Calculated properties

Within r2SCAN, the (100) face of Ca-Mg-Pd compound Ca2MgPd2 [Immm, orthorhombic] (4.3 Å film) is found to have an electronic DOS in a window of about ±0.2 eV centered on the Fermi energy of 0.422 states/eV per atom. the Hf-Sc-Rh-In compound Hf2ScRh2In3 [Ama2, orthorhombic] was studied in PBEsol, where its calculated bandgap energy equals 0.00 eV. BaBr2 [P31m] was studied in evGW@r2SCAN, where its calculated largest energy gap near the Fermi level equals 6.495 eV and its calculated ε(lowest unoccupied) − ε(highest occupied) equals 6.495 eV. Nb2WVS8 [Pmm2] was studied in r2SCAN+D3(BJ)-ATM (remark: doubtful), where its electron spin polarization in an energy window around EF equals -26.83 %. Nb incorporated on the Ta sublattice (Nb_Ta) in D022 Al3Ta (1 in 9) was studied in r2SCAN, where its a-axis length equals 3.835 Å, its cell length c equals 8.513 Å, its doped-site bond distance d_avg, averaged over the 12 nearest neighbours equals 2.816 Å and its lattice volume change on a per-atom basis equals 0.077 %. ordered Sr0.5Ca0.5PdO3 [Amm2, orthorhombic] was studied in SG4, where its transverse elastic wave velocity in the polycrystal equals 3.409 km s⁻¹ and its elastic-constant Debye temperature TD equals 500.2 K. Within HSE06, Pb incorporated on the Sn sublattice (Pb_Sn) (8-fold site) in La-Rh-Ag-Sn compound La2Rh4AgSn3 [C222, orthorhombic] (1 in 9) is found to have an electronic DOS in a window of about ±0.4 eV centered on the Fermi energy of 0.433 states/eV per atom. Within r2SCAN+D3(BJ), a sheet of ZrTiI4 [Cm] (1 layer) is found to have a cleavage energy Ecl of 0.27 J/m2.